First-principles data

Ba$_{4}$In$_{2}$Te$_{3}$Se$_{5}$ (space group #1) by PET-OMAD-S (machine-learned potential) (remark: doubtful: the cell and its end members may not have kept one structure) -> energy of mixing from Ba2InTe4 and Ba2InSe4 in the P21/m structure 9.580 meV/atom
Ba4In2Te5Se3 (space group P1) by PET-OMAD-S (machine-learned potential) (remark: doubtful: the cell and its end members may not have kept one structure) -> energy of mixing from Ba2InTe4 and Ba2InSe4 in the P21/m structure 17.20 meV/atom